Calculated properties

Ba2Bi2O7 (Imma) by DFT-r2SCAN => average atomic basin volume of barium from Bader analysis 23.9 Å³, average atomic basin volume of bismuth from Bader analysis 13.1 Å³, average atomic basin volume of oxygen from Bader analysis 15.2 Å³
LiMgInF6 (P4_2nm) by DFT-r2SCAN => average atomic basin volume of lithium from Bader analysis 3.0 Å³, average atomic basin volume of magnesium from Bader analysis 4.5 Å³, average atomic basin volume of indium from Bader analysis 11.1 Å³, average atomic basin volume of fluorine from Bader analysis 14.4 Å³